Computed values

When Ti2ZnB2 in Cmmm is calculated with r²SCAN, the interband ε2 (0.5 eV) is 26, the interband ε2 (0.75 eV) is 25, the interband ε2 (1 eV) is 23, the interband ε2 (1.25 eV) is 23, the interband ε2 (1.5 eV) is 21 and the interband ε2 (2 eV) is 18.

When Sc6Ge2SbS3 in C2/m is calculated with r²SCAN, the interband ε2 (0.5 eV) is 3.7, the interband ε2 (0.75 eV) is 9.2, the interband ε2 (1 eV) is 12, the interband ε2 (1.25 eV) is 13, the interband ε2 (1.5 eV) is 13 and the interband ε2 (2 eV) is 14.

When NiRh3Al4 in P4/mmm is calculated with r²SCAN, the interband ε2 (3 eV) is 10 and the interband ε2 (5 eV) is 5.6.

When LaY$_{2}$Sn$_{7}$ in #65 is calculated with r²SCAN, the interband ε2 (0.5 eV) is 96, the interband ε2 (0.75 eV) is 65, the interband ε2 (1 eV) is 51, the interband ε2 (1.25 eV) is 43, the interband ε2 (1.5 eV) is 35 and the interband ε2 (2 eV) is 24.